Calculated properties

When one H substituting for O in amorphous In-Ga-Zn oxide (In:Ga:Zn = 1:3:6) (defect charge +1, Ga–H bond of 1.55 Å, H to nearest O 2.50 Å) is calculated with r2SCAN (remark: a learned potential made the glass; this method's wavenumbers just missed their lab check), the top harmonic frequency among the H vibrations is 1969 cm-1 and the Bader net charge on hydrogen is -0.41 e. We ran r2SCAN+rVV10 on the reaction OH* + OctPO3H2 → C8H18O3P* + H2O (OctPO3H2 = octylphosphonic acid) on methyl-functionalized amorphous SiO₂ (model of SiOCH) with 2.8 Si-CH₃/nm² and 1.4 OH/nm² (lateral cell area: 2.90 nm²) (remark: one patch of a glass that a learned potential made; the slab may have a lower form) and found that its QTAIM charge of the reacting Si atom at the transition state is 3.35 e and its QTAIM charge of the reacting H atom at the transition state is 0.65 e. When the gas-phase dissociative electron attachment e⁻ + CHI → CI⁻ + H is calculated with ωB97M-V//ωB97X-D3(BJ) (remark: not checked against measurements; a ground state's spin is unsure), the thermochemical onset at 0 K is 1.76 eV. When a vacancy of O next to interstitial H in Si2N2O in Cmc21 (charge -2, spin 1/2, about C1 symmetry, nucleus: N with 3 Si at 1.70 to 1.83 Å, 3.46 Å from the atom with the most spin) is calculated with HSE06, the spin-up minus spin-down p occupation in the atom's PAW sphere is 0.023 electrons. We ran scalar-relativistic r2SCAN on an isolated He⁰–N⁰ atom pair (lowest-energy electronic state found) and found that its ΔE from the lowest to the next-lowest electronic configuration found at R = 1.2 Å is 0.90 eV and its ΔE from the lowest to the next-lowest electronic configuration found at R = 1.3 Å is 0.19 eV. When the gas-phase dissociation RuCl(CO) → RuCl + CO is calculated with B2GP-PLYP-D3(BJ)//ωB97X-D3(BJ) (remark: not checked against measurements; a ground state's spin is unsure), the D_0 is 1.95 eV. When the ligand-exchange pathway from TaBr₅ + AlH₃ to TaHBr₄ + AlH₂Br in the gas phase is calculated with transition-state theory with Eckart tunneling on r2SCAN-D4//ωB97X-D3(BJ) (remark: not checked against measurements; in ωB97M-V at 300 °C it's limited by collisions, so only an upper bound; overstated, as the saddle lies below the reactants), the log10 rate constant (cm3 molecule-1 s-1, 100 °C, high-P limit) is -9.4, the log10 rate constant (cm3 molecule-1 s-1, 200 °C, high-P limit) is -9.3, the log10 rate constant (cm3 molecule-1 s-1, 300 °C, high-P limit) is -9.3 and the log10 rate constant (cm3 molecule-1 s-1, 400 °C, high-P limit) is -9.3. When an isolated Cd⁰–I⁰ atom pair (lowest-energy state found, μ > 0 for I(δ+) polarity) is calculated with scalar-relativistic r2SCAN, the electric dipole moment at an internuclear distance of 0.35 Å is -1.07 D, the electric dipole moment at an internuclear distance of 0.4 Å is -1.23 D, the electric dipole moment at an internuclear distance of 0.45 Å is -1.03 D, the electric dipole moment at an internuclear distance of 0.5 Å is -0.40 D, the electric dipole moment at an internuclear distance of 0.6 Å is -2.41 D and the electric dipole moment at an internuclear distance of 0.7 Å is 1.58 D.